Computed values

With r2SCAN+rVV10, we obtain for HfO2:Be (3.12 cat%) in the monoclinic P21/c phase with compensating V_O on 1.56% of sites (0 GPa, Hf31BeO63 quasirandom supercell, single configuration) (remark: not checked against measurements) a ⟨ε_∞⟩ of 4.51.
With LC-ωPBE, we obtain for a Ge dangling bond back-bonded to three Ge atoms near the GeO2/Ge(001) interface (1.5 Å into the Ge from interface 2, total charge 0, reaction: Ge• + H2 → Ge-H + H) (remark: one path at one site in one model; the released atom ends up bonded, not free; not checked against measurements) an apparent reaction barrier measured from the isolated neutral dangling bond and gaseous H2 of 1.35 eV, a formation energy of the final state from the neutral dangling bond and gas-phase H2 of 1.00 eV and a ΔE_rxn (separated reactants → separated products) of 1.22 eV.
Calculations on the reaction MoCp2H2 → MoH2(C5H5)* + C5H5* (MoCp2H2 = bis(cyclopentadienyl)dihydridomolybdenum) at a full inhibitor layer of aniline (bound by aniline → C6H6N* + ½ H2; 4.5 per nm²) on clean (100)-oriented TiN surface (cell footprint 1.78 nm², gas pressure set to 10 Pa) with transition-state theory on rev-vdW-DF2//r2SCAN+rVV10 (remark: not checked against measurements; from a constrained structure, not a true saddle; its electronic state is in doubt; the inhibitors move aside, over an unknown barrier; with estimated vibrations) yield a k_B T² d ln k/dT for the reaction from the adsorbed state at 250 °C of 4.59 eV and a log k (base 10, k in s⁻¹) for the surface reaction from the adsorbed state at 250 °C of -31.9.
With HISS, we obtain for interstitial H in amorphous In-Ga-Zn oxide (In:Ga:Zn = 4:1:1) (174-atom sample no. 3) (remark: a learned potential made the glass; not checked against measurements) a +1/-1 charge-state transition level measured downward from the CBM (each charge at its preferred site, non-hydride configurations excluded at -1) of -0.64 eV and an E_C − ε(+1/-1) with each charge state at its lowest-energy site of -0.37 eV.
Calculations on the aqueous species VF5(H2O)²⁻ (six-coordinate octahedral, total spin 1) with ωB97M-V/SMD//B3LYP-D4 with no outer waters yield a highest occupied MO energy of -8.082 eV, a lowest unoccupied MO energy (orbital may be spatially diffuse) of 0.923 eV, a solvation free energy (continuum model) of -956.8 kJ/mol and a molecular dipole moment referenced to the center of mass of 9.71 D.
Calculations on aminated monoclinic HfO2(001), with 3.8 bridging NH2 and 3.8 bridging OH per nm², after replacing 1.9 NH2 per nm² by Br (surface unit cell of 1.05 nm²) with r2SCAN+rVV10 (remark: a rebuilt layer, which a real surface needn't reach; the starting surface has a lower form) yield an initial mean Bader charge of surface Hf later bonded to 1 added Br of 2.66 e, a mean Bader charge of surface Hf bonded to 1 added Br, after modification of 2.65 e, an initial mean bond distance to back-bonded O neighbours, intact bonds, for surface Hf that takes up 1 added Br of 2.086 Å and a mean Hf–O back-bond length after modification, intact back bonds of surface Hf bonded to 1 added Br of 2.118 Å.
With harmonic transition-state theory on r2SCAN+rVV10//rev-vdW-DF2, we obtain for the reaction SiN* → N* + Si* on Si-terminated NiSi2(111) (remark: the same calculation in rev-vdW-DF2 missed its lab check on barriers; the surface itself rearranges) a log₁₀ of the forward rate constant k_f (s⁻¹) at 200 °C of -1.3, a log₁₀ of the forward rate constant k_f (s⁻¹) at 300 °C of 1.1, a log₁₀ of the forward rate constant k_f (s⁻¹) at 400 °C of 2.8 and a log10 of the reverse rate constant in s⁻¹ at 300 °C, per site at unit coverages of 10.2.
Calculations on gaseous AlF3(NHMe2) (name: (dimethylamine)trifluoroaluminium) with r2SCAN-D4//ωB97X-D3(BJ) (remark: not checked against measurements; the ion is at best metastable) yield an E(neutral) − E(anion) at the optimised anion geometry (weakly bound fragments) of 2.59 eV.